First-principles data

With ωB97M-V//r2SCAN+rVV10, we obtain for the reaction O-H* + O-TaCl4* → (O)2TaCl3* + HCl (later ligand exchange; following O-H* + TaCl5 → O-TaCl4* + HCl; the grafted Ta is bonded to one O and one OH of the surface) on a-SiO₂ with 4.1 OH/nm² (1.45 nm² cell) (remark: r2SCAN+rVV10 missed its lab check on barriers; a higher saddle may lie on the way; one patch of a glass that a learned potential made; the saddle may be that of another motion) an E_act of 0.49 eV, a backward barrier from the adsorbed products of 0.09 eV and an overall barrier height, largest energy difference between any state and a later, higher one, counting desorption of 0.83 eV.
With r2SCAN+rVV10, we obtain for the etch step F2(g) → 2 F (each on 1 Si) (F2 breaking its F-F bond) on unpassivated (100) surface of silicon with p(2×2)-ordered asymmetric dimers (1.18 nm² cell) (remark: not checked against measurements; no saddle was found) a kinetic barrier from the starting point of the reaction pathway of 0.00 eV.